Computed values

Crystal & Space group & System & Functional & Remark & Substitution energy [eV] \\
\hline
tetragonal Ba1 O3 Zr1 & I4/mcm & $\mathrm{H_{O}}$ (6-fold site), on 1 of 24 sublattice sites & SevenNet-l3i5 (machine-learned potential) & - & 4.44 \\
tetragonal B2 Cr2 Ni1 & P4/mbm & $\mathrm{N_{B}}$, on 1 of 16 sublattice sites & HSE06 & doubtful: it includes the strain energy of another functional's geometry & 2.43 \\
hexagonal Al3 Ba5 Ga2 Sn1 & P$\bar{6}$m2 & $\mathrm{Cu_{Ga}}$, on 1 of 6 sublattice sites & HSE06 & - & 0.94 \\
chalcopyrite AgInTe$_2$ & - & $\mathrm{Re_{Ag}}$, on 1 of 10 sublattice sites & r²SCAN+D3(BJ) & - & 3.94 \\
monoclinic Al1 Ba2 Zn2 & C2/m & $\mathrm{Au_{Zn}}$ (9-fold site), on 1 of 12 sublattice sites & BEEF-vdW & doubtful: it includes the strain energy of another functional's geometry & -1.07 \\
orthorhombic Be1 S2 Zn1 & Pna2$_1$ & $\mathrm{Al_{Zn}}$, on 1 of 8 sublattice sites & MACE-MPA-0 (machine-learned potential) & - & -0.32 \\
rhombohedral Sb2 Se2 Te1 & R3m & $\mathrm{Si_{Te}}$, on 1 of 7 sublattice sites & r²SCAN+D3(BJ) & - & 1.95 \\
rock-salt ZrC & - & $\mathrm{Co_{Zr}}$, on 1 of 16 sublattice sites & PET-OMat-S (machine-learned potential) & - & 5.41 \\
tetragonal Ir4 Mn1 Si3 Y2 & P$\bar{4}$m2 & $\mathrm{Zr_{Y}}$, on 1 of 8 sublattice sites & PBEsol & not the ground state & 0.63 \\
L21 Co$_2$FeSi & - & $\mathrm{W_{Fe}}$, on 1 of 8 sublattice sites & SevenNet-l3i5 (machine-learned potential) & - & 0.93 \\
tetragonal Cu1 N2 P1 & I$\bar{4}$2d & $\mathrm{Te_{Cu}}$, on 1 of 8 sublattice sites & r²SCAN & - & 6.35 \\
cubic Co1 Rh7 & Fm$\bar{3}$m & $\mathrm{Fe_{Co}}$, on 1 of 4 sublattice sites & SevenNet-l3i5 (machine-learned potential) & not the ground state & 0.03 \\